First-principles data

Calculations on monoclinic Ge₅Sn₂C₅ (Pm) with DFT-r2SCAN yield a ρ of 5.782 g/cm3, a mean NN distance of 1.956 angstrom, a unit-cell parameter a of 7.325 angstrom, a unit-cell parameter b of 3.305 angstrom, a lattice constant c of 7.972 angstrom and a β (conventional cell) of 100.6 °.
With PET-OMAD-S (machine-learned potential), we obtain for the (100) surface of In2Ga3P5 (Imm2) (8.0 Å film) a surface energy per unit area of 0.76 J/m².